Simulation summary

According to DFT-PBE, fcc Ru has a lattice constant a of 3.813 Å, a density of 12.11 g/cm³, a mean distance to the nearest neighbour of 2.696 Å and a shortest distance between two atoms of 2.696 Å. Measurements on Ru (hcp, P63/mmc) find a density of 12.37 g/cm³.

At the BLYP level, Ga2ScAlO6 (P1) (remark: doubtful: it includes the strain energy of another functional's geometry) shows a formation energy of -2.55 eV/atom.

According to DFT (LDA), a freestanding sheet of Hf2ReS3Se3 (remark: doubtful: the cell and its end members may not have kept one structure) has an energy of mixing from HfSSe and ReSSe as such sheets of -40.61 meV/atom.

According to MACE-MPA-0 (machine-learned potential), ordered Zr0.5Ti0.5O2 (Pmn2_1) has a volume of 19.5 Å³/atom.

According to DFT-PBE, the (100) face of Y2BiO2 (I4/mmm) (thickness t = 9.7 Å) has a surface energy of 0.90 J/m2.

At the DFT-r2SCAN level, the (11-20) surface of InAlPAs (R3m) (8.2 Å film) shows an electron affinity of 3.92 eV.

At the rev-vdW-DF2 level, the (100) surface of Rb2PdTe2 (Immm) (7.9 Å film) shows a work function of 3.03 eV.

At the r²SCAN+rVV10 level, a freestanding sheet of ordered Hf0.75Zr0.25Se2 (C2/m) (1 layer thick) (remark: doubtful: it includes the strain energy of another functional's geometry) shows a formation energy of -1.48 eV/atom.

According to DFT-PBEsol, Ga2AlN3 (Pm) has a volume of 11.1 Å³/atom.

At the PBE+D3(BJ) level, ZrSSe (P-6m2) shows a lattice constant a of 3.600 Å and a lattice constant c of 12.25 Å.

At the DFT-PBE level, a neutral indium vacancy in CuPt-ordered In0.5Al0.5P (R3m) (28 atoms per supercell, pure elements as reference) shows a formation energy of 3.90 eV.

At the MACE-MPA-0 (machine-learned potential) level, Be2GaTi3 (P-3m1) shows a bulk modulus of 136 GPa.

At the DFT (LDA) level, the (11-20) surface of PbCdSSe (R3m) (8.0 Å film) shows an ionization potential of 5.07 eV.

At the DFT-r2SCAN level, a substitutional zirconium impurity at the hafnium site in a sheet of ordered Hf0.5Ti0.5Se2 (1/6 substitution) shows a lattice constant a of 3.680 Å, a lattice constant b of 6.374 Å, a height between the outermost atoms of 3.114 Å, a mean distance from the doped site to its 6 nearest neighbours of 2.675 Å and a change in area per atom of 0.172 %.

According to EAM (force field), the (001) face of face-centered cubic Au (thickness t = 8.2 Å) has a surface energy of 0.92 J/m2. Experimentally, Au (fcc, Fm-3m) has a mean surface energy of 1.4 J/m².

According to DFT-PBEsol, a freestanding sheet of Sn3TeSe5 has a hole mass (harmonic mean over directions) of 0.370 m_e.

At the DFT-PBE level, a substitutional aluminum impurity at the lead site (site 2 of 2) in Pb3SSe2 (C2/m) (1/15 substitution) shows a calculated widest gap near the Fermi level of 0.515 eV and a calculated gap between filled and empty levels of 0.000 eV.

At the DFT-PBE level, NaLi3F4 (Pm-3m) shows a volume of 9.8 Å³/atom.

At the DFT-PBEsol level, In2Ga2AlPAs4 (Cm) shows a volume of 24.2 Å³/atom.

At the DFT-PBEsol level, the (010) surface of ZrHfSi2 (P21/m) (3.8 Å film) shows a work function of 3.98 eV.

According to vdW-DF, a freestanding sheet of MnBi2Se2Te2 (R3m) (1 layer thick) has a magnetic moment of 0.71 μB/atom.

According to DFT-PBE, the (10-10) face of TlIn (R-3m) (thickness t = 7.0 Å) (remark: doubtful) has a density of states within about 0.2 eV of the Fermi level of 0.485 states/eV per atom.

According to MACE-MPA-0 (machine-learned potential), VCoCu (I4mm) has a formation energy of -0.01 eV/atom.

According to DFT-PBEsol, a substitutional germanium impurity at the boron site in Zn2BVAs4 (I-4) (1/4 substitution) has a substitution energy of -0.75 eV.